Simulation summary

| formula | space group | functional | predicted lowest Ce³⁺ 4f → 5d excitation energy [eV] |
|---|---|---|---|
| tetragonal Sr3GeO5 | P4/ncc | r²SCAN+U ΔSCF, scaled to measurement | 3.14 |